Computed values

Crystal	System	Theory	Remark	Substitution energy E$_{sub}$ [eV]
WZ InAs	Hg incorporated on the In sublattice, 1 out of 18	SOGGA	doubtful: it includes the strain energy of another functional's geometry	1.1